DFT results

rev-vdW-DF2 run on monoclinic I₆Se₂Sr₆Te in C2/m finished: mixing energy relative to Sr₂TeI₂ and Sr₂SeI₂ in the R3̄m structure = 4.602 meV atom⁻¹
HSE06+D3 run on Sr6Te2SeI6 in C2/m finished: mixing energy relative to Sr₂TeI₂ and Sr₂SeI₂ in the R3̄m structure = 4.874 meV atom⁻¹